DFT results

crystal & case & theory & remark & shift in adsorption energy vs. the clean surface (positive if weaker) [eV] \\
\hline
MoO$_2$Br$_2$ adsorbed on NH-precovered Mo(110) with 7.1 NH per nm² & supercell area of 1.12 nm² & optB88-vdW//rev-vdW-DF2 & the same calculation in rev-vdW-DF2 missed its lab check on clean surfaces; the layer rearranges into a higher form than its reference, and a lower one may exist; it may split as it lands; the layer has a lower arrangement that the search missed; the search may have missed a lower arrangement of the layer & 0.61 \\
Ru(C6H6)(tmm) adsorbed on Ru(0001) precovered with 12.6 O per nm² & 1.59 nm² cell, tmm: trimethylenemethane & RPBE//rev-vdW-DF2 & the same calculation in rev-vdW-DF2 missed its lab check on clean surfaces; includes a transfer of charge that depends on the cell, and is probably overstated; it binds differently on the clean surface & -0.13 \\